- ferroelectric Pca2_1 Hf₀.₅Zr₀.₅O₂(001) film sandwiched between Ti-terminated TiN(111) electrodes under short-circuit conditions, 8 cation planes thick, ordered alloy, rock-salt TiN strained to fit the film, single domain, polarization counted from cubic fluorite, with Si in place of all the outermost cations at its top interface, polarized toward the top interface, at the interface that the polarization points away from: r2SCAN+rVV10 (remark: not checked against measurements; an interface reacted) areal number density of film O to electrode Ti contacts 22.7 per nm², minimum distance between O in the film and Ti in the electrode 2.08 Å, average O(film)–Ti(electrode) contact distance 2.16 Å, areal number density of film Zr to electrode Ti contacts 13.9 per nm², minimum distance between Zr in the film and Ti in the electrode 2.90 Å, average Zr(film)–Ti(electrode) contact distance 3.46 Å